Simulation summary

Calculations on BaAuGa3 (space group I4mm) with DFT (r2SCAN) yield an imaginary part of the interband dielectric function at 3 eV of 13 and an imaginary part of the interband dielectric function at 5 eV of 5.6.
Calculations on hexagonal Mg$_{3}$RhIr$_{2}$Ga$_{3}$ (space group P$\bar{6}$2m) with DFT (r2SCAN) yield an imaginary part of the interband dielectric function at 3 eV of 12 and an imaginary part of the interband dielectric function at 5 eV of 8.8.